PET-OMat-S (machine-learned potential) predicts that tetragonal Nb8Cu [I4/mmm, #139] has a softest optical mode frequency at q = 0 (negative if unstable) of 107.7 cm^-1.
EAM (force field) predicts that monoclinic FePt2Ni6 [C2/m, #12] has a softest optical mode frequency at q = 0 (negative if unstable) of 80.85 cm^-1.